crystal & space group & functional & average volume per atom [Å3/atom] \\
\hline
Li₂InRhO₄ & P2/m, no. 10 & optB88-vdW & 10.3 \\